We ran TASK on Ga_In point defect close to the interface of amorphous HfO$_{2}$ on amorphous In$_{2}$O$_{3}$ (z = 3.1 Å into amorphous In$_{2}$O$_{3}$, with z = 0 at interface 1) (remark: one site in one model; the glass itself may hold the carrier; the same calculation in HSE06 missed its lab check) and found that its (+2/0) charge transition level above the VBM of amorphous In$_{2}$O$_{3}$ is 0.87 eV.